barium cobalt rhodium arsenide (BaCoRhAs2) (I-4m2) by r²SCAN => bulk modulus 72 GPa
intermetallic Sr3Pd2Pt2Ga4 (P-3m1) by r²SCAN => mean Bader basin volume (Sr) 19.5 Å³, mean Bader basin volume (Pd) 27.5 Å³, mean Bader basin volume (Pt) 32.8 Å³, mean Bader basin volume (Ga) 19.7 Å³